Calculated properties

crystal & space group & case & method & remark & result \\
\hline
rubidium lithium silver fluoride (RbLiAgF$_6$) & P-31c & - & DFT-PBEsol & - & volume per atom 16.4 Å^3/atom \\
Ni$_4$La$_2$Sb$_2$CN & C2/m & +1.5% uniaxial strain along [010] & DFT-r2SCAN & - & density of states within about 0.2 eV of the Fermi energy 0.675 states/eV per atom; strain energy 1.387 meV per atom; axial stress under uniaxial loading (tensile positive) 1.789 GPa \\
scandium tungsten oxide (Sc$_6$WO$_{12}$) & R-3 & -2.4% biaxial strain in the (0001) plane & DFT-HSE06 & - & (0001) out-of-plane strain 1.888 % \\
indium tin oxide (InSnO$_3$) & P-31m & - & DFT-r2SCAN & - & formation energy -1.62 eV per atom \\
PtCs$_2$IClBr$_2$ & Pm & - & DFT-HSE06 & - & volume per atom 44.1 Å^3/atom \\
Fe-Pd compound Fe$_2$Pd & P-3m1 & - & PBEsol+DMFT & - & largest long-lived d-shell local moment in the paramagnetic state 2.692 μB; maximum short-time (τ = 0) d-shell moment 2.848 μB \\
CsCl-type GaCo & - & +3.6% uniaxial strain along [001] & HISS & - & density of states within about 0.2 eV of the Fermi energy 0.331 states/eV per atom; Fermi velocity averaged over the Fermi surface 3.127 10⁵ m/s \\
Ir$_6$W$_2$SiGe$_3$ & I4mm & - & TM & doubtful: it includes the strain energy of another functional's geometry & formation energy -0.23 eV per atom \\
Cd$_2$Pb$_4$Se$_5$Te & P-3m1 & - & B3LYP & - & calculated energy band gap 1.24 eV \\
iridium nickel silicide (IrNiSi$_4$) & R-3m & +1.6% uniaxial strain along [0001], other dimensions held & DFT (LDA) & - & density of states within about 0.2 eV of the Fermi energy 0.230 states/eV per atom; strain energy 3.159 meV per atom; axial stress under uniaxial loading (tensile positive) 4.200 GPa \\
Ru$_4$Nb$_4$CN$_3$ & Pmm2 & - & DFT-HSE06 & doubtful: it includes the strain energy of another functional's geometry & energy relative to the ordered I4mm structure -3.659 meV per atom \\
Li$_9$NO$_3$ & Pm-3m & - & DFT-PBEsol & - & volume per atom 8.2 Å^3/atom \\